With DFT (PBEsol), we obtain for the (100) facet of IrNb₄Ti₄ [I4/mmm, No. 139] (t_film = 9.6 Å) a surface energy of 2.1 J/m2.
With DFT (LDA), we obtain for the (100) facet of Cu₂CeSi₂ [I4/mmm, No. 139] (t_film = 4.0 Å) (remark: doubtful: it includes the strain energy of another functional's geometry) a surface energy of 1.9 J/m2.
With hybrid DFT (HSE06), we obtain for the (101̄0) facet of Sn₃Mg₆Sr₂ [P6̄2m, No. 189] (t_film = 7.5 Å) (remark: doubtful: it includes the strain energy of another functional's geometry) a surface energy of 0.6 J/m2.
Calculations on the (112̄0) facet of GaHf₄AsN₂ [P6̄m2, No. 187] (t_film = 4.9 Å) with DFT (r2SCAN) yield a surface energy of 1.8 J/m2.
Calculations on the (110) facet of GaZnMg₄ [P4/mmm, No. 123] (t_film = 11.5 Å) with rMS-RPBEl (remark: doubtful: it includes the strain energy of another functional's geometry) yield a surface energy of 0.7 J/m2.
Calculations on the (100) surface of TaMnPt2 [I4/mmm] (7.7 Å film) with PET-OMat-S (machine-learned potential) yield a surface energy of 2.3 J/m2.
Calculations on the (112̄0) facet of AgAlSe₂ (silver aluminum selenide) [P3m1, No. 156] (t_film = 5.6 Å) with SevenNet-0 (machine-learned potential) yield a surface energy of 0.2 J/m2.
Calculations on the (001) facet of TiAl₂PbO₆ [C2/c, No. 15] (t_film = 8.3 Å) with r²SCAN+rVV10 yield a surface energy of 1.2 J/m2.